Simulation summary

Be$_3$InBP$_4$ (space group P$\bar{4}$3m), (221) facet / r2SCAN / surface energy: 0.3 J/m2
Ba$_4$AsSe$_3$ (space group I4/mmm) / r2SCAN+rVV10 / density: 4.92 g/cm³ / energy above competing phases: 106 meV/atom / cohesive energy: 4.53 eV/atom / states at Fermi level: 0.27 per eV per atom